r²SCAN+rVV10 gives a platinum dopant on a palladium site (Pt_Pd) in CuPdCa2P2 in P-6m2 (site fraction 1/4) (remark: doubtful) a density of states within about 0.4 eV of the Fermi energy of 0.253 states/eV per atom.